Simulation summary

| formula | system | theory | remark | initial-state contribution to the Ga 1s binding energy shift from the average over Ga atoms in the defect-free film [eV] | defect-induced initial-state shift in the Ga 1s binding energy of the same atom [eV] |
|---|---|---|---|---|---|
| low-density amorphous InGaZnO4 (5.53 g/cm³) | Ga atom (bonded to 5 O; to 4 O without the defect; 2.60 Å from the defect) at interstitial H (charge -1; as a hydroxyl; nearest metals Ga at 2.6 Å, Ga at 2.7 Å, Zn at 2.8 Å, In at 2.9 Å and In at 3.0 Å) | r²SCAN | not checked against measurements; a learned potential made the glass; metals trap two of the electrons, and in HSE06 such forms are almost never as stable as charge +1; includes a lasting rearrangement of the glass; without the cell's charged background, about 0.2 eV higher per unit of positive charge; with the core hole its sign may differ | -0.39 | -0.41 |